DFT results

## L12 InPt₃ [#221], substitutional Bi impurity at the Pt site (Bi_Pt), doped with 8.33% bismuth
HSE06 results
DOS near E_F (about ±0.4 eV): 0.243 states/eV per atom

## orthorhombic BiPO₄(100) surface [#63], film thickness 3.5 Å
TM results
VBM depth below vacuum: 7.23 eV

## tetragonal lithium aluminum oxide LiAlO₂(110) surface [#141], film thickness 8.2 Å
PBEsol results
E_vac − E_CBM: 2.11 eV

## K2NiF4-type CoK₂F₄(001) surface, film thickness 19.6 Å
LDA results
E_vac − E_F: 2.81 eV

## orthorhombic intermetallic Ni₃Fe₂Cu₃ [#65]
PBEsol results
crystal density: 9.010 g/cc
mean nearest-neighbour (NN) spacing: 2.464 Å
a: 6.863 Å
cell parameter along the b axis: 7.252 Å
cell parameter along the c axis: 3.543 Å
mean bond length at the Cu site for 12-fold coordination: 2.501 Å

## WTi2SiC4 [P3m1]
r2SCAN results
a: 3.242 Å
cell parameter along the c axis: 10.84 Å
crystal density: 5.987 g/cc
mean nearest-neighbour (NN) spacing: 1.961 Å
smallest interatomic separation: 1.853 Å

## tetragonal intermetallic CoNi₂(001) surface [#141], film thickness 10.3 Å
r2SCAN results
remark: doubtful: the k-mesh, or the interpolation on it, may be too coarse
DOS near E_F (about ±0.2 eV): 0.920 states/eV per atom

## HfTiC2, (100) film, about 10 Å thick ({110} on the underlying cubic axes), with Cr for the outermost Ti
r2SCAN results
E_vac − E_F: 3.93 eV

## hexagonal tin zinc sulfide SnZnS₂ [#186], 2D slab, 3-layer slab
rVV10 results
cleaving energy: 1.11 J/m^2

## tetragonal intermetallic CrIr₂Rh(100) surface [#139], film thickness 3.8 Å
PBEsol results
E_vac − E_F: 5.26 eV

## trigonal intermetallic Pt₃NiAl₅(112̄0) surface [#156], film thickness 8.3 Å
MS-B86bl results
DOS near E_F (about ±0.2 eV): 0.555 states/eV per atom

## YNbIr2Sb2 [Pmn21], (100) surface, 8.9 Å film
r2SCAN results
mean nearest-neighbour (NN) spacing: 2.613 Å
z_max − z_min of the slab's atomic positions: 7.076 Å
smallest interatomic separation: 2.469 Å

## tetragonal Ni₂YLa₂B₂N₃ [#139], substitutional S impurity at the N site (S_N) (next to 1 B), 1/15 substitution
r2SCAN results
a: 3.712 Å
cell parameter along the c axis: 19.77 Å
average distance from the dopant site to its nearest neighbor: 1.926 Å
relative change in volume per atom: 1.960 %

## monoclinic La₆As₂P₃S [#12], neutral As vacancy defect (Vac_As), 36 atoms/cell
r2SCAN+D4 results
DOS near E_F (about ±0.4 eV): 0.343 states/eV per atom

## monoclinic FeAsO₄(010) surface, film thickness 12.2 Å
r2SCAN+rVV10 results
remark: not the ground state
E_vac − E_CBM: 5.68 eV

## Fe2Pt, (001) film, about 11 Å thick, with Ni for the outermost Fe
PBEsol results
mean nearest-neighbour (NN) spacing: 2.522 Å
height difference Δz between the highest and lowest atoms: 9.198 Å
nearest-neighbour distance from a substitution site to the rest of the slab: 2.458 Å

## tetragonal UPS [#129], neutral P vacancy defect (Vac_P), 24 atoms/cell
LDA results
DOS near E_F (about ±0.4 eV): 1.797 states/eV per atom
spin polarization P close to the Fermi level: 54.59 %
maximum site-projected spin moment: 1.643 μB

## trigonal Al₂Mg₂Se₃Te₂ [#164], neutral Xe interstitial (Xeᵢ), 63-atom supercell, referenced to the pure elements
PET-OMat-S (machine-learned potential) results
remark: doubtful: it includes the strain energy of another functional's geometry
E_f: 3.81 eV

## TaSn2 [P3112]
HSE06 results
DOS near E_F (about ±0.4 eV): 0.348 states/eV per atom

## trigonal vanadium tungsten tantalum carbide VWTaC₃ [#156]
r2SCAN results
DOS near E_F (about ±0.2 eV): 0.482 states/eV per atom

## VRh2Ga [P4/mmm]
HSE06 results
DOS near E_F (about ±0.2 eV): 0.492 states/eV per atom
mean Fermi speed: 5.961 10⁵ m/s

## rhombohedral indium gallium zinc oxide InGaZnO₄ [#160], substitutional Mg impurity at the In site (Mg_In), 1/4 substitution
PBEsol results
remark: doubtful: the moment doesn't fit the electron count, so bands are partly filled on this k-mesh
total spin moment per cell: 0.886 μB
maximum site-projected spin moment: 0.073 μB

## Ag7In6 [R-3m], (10-11) surface, 14.4 Å film
BEEF-vdW results
calculated bandgap energy: 0.00 eV

## rhombohedral intermetallic IrRh₄ [#166]
HSE06 results
remark: doubtful: it includes the strain energy of another functional's geometry
formation enthalpy: 0.00 eV/atom

## hexagonal intermetallic Y₂MnGa₃(101̄0) surface [#194], film thickness 14.3 Å
HSEsol results
remark: doubtful: it includes the strain energy of another functional's geometry
surface energy σ: 1.26 J/m^2

## tetragonal copper oxide CuO [#131], substitutional Ag impurity at the Cu site (Ag_Cu), 1/16 substitution
MACE-MPA-0 (machine-learned potential) results
substitution energy E_sub: 1.00 eV

## triclinic GaFrSSe(100) surface [#2], film thickness 16.6 Å
HSE06 results
VBM depth below vacuum: 5.76 eV

## hexagonal intermetallic RuCoNi₂(112̄0) surface [#187], film thickness 5.1 Å
PBEsol results
DOS near E_F (about ±0.2 eV): 1.605 states/eV per atom
spin polarization P close to the Fermi level: -41.93 %
maximum site-projected spin moment: 1.951 μB

## trigonal scandium carbide Sc₂C(101̄0) surface [#164], film thickness 14.2 Å
PBEsol results
remark: doubtful: the cells may differ in a second way, such as a distortion that only some of them made, so their differences needn't come from the stated change
surface energy σ: 1.64 J/m^2

## orthorhombic cobalt nitride Co₂N(100) surface [#58], film thickness 8.4 Å
WC results
remark: doubtful: the average over energy may be far from the value at the Fermi level itself, and can even change the other way
DOS near E_F (about ±0.2 eV): 1.061 states/eV per atom

## trigonal Al₃Ga₃N₅Sb [#156], substitutional O impurity at the N site (O_N) (site 1 of 5), doped with 5% oxygen
r2SCAN+rVV10 results
a: 3.126 Å
cell parameter along the c axis: 19.02 Å
average distance from the dopant site to its 4 nearest neighbors: 2.014 Å
relative change in volume per atom: -0.240 %

## ScAlO3 perovskite [Pnma], Br substituting for O (site 1 of 2), 1 in 24
SOGGA11 results
remark: doubtful: the cell, or its vacuum, may be too small for this result
maximum site-projected spin moment: 0.382 μB